MoSi2 [I4/mmm], cleavage along a (001) plane doped with Ti at Mo sites, C11b structure, 2.44 Ti per nm² or 1 per 4 primitive cells of the plane, neutral cell, cut between atomic planes 1.33 Å apart, with Si outermost on both sides by PBEsol on rescaled r2SCAN geometries (remark: not checked against measurements) => segregation energy per Ti atom from the bulk to the relaxed fracture surface (negative for an embrittler) -0.76 eV, change in relaxed work of separation ΔW_sep/W_sep,0 relative to the pure crystal -5.7 %, Griffith work of fracture after relaxation (both fracture surfaces together) 4.97 J m⁻²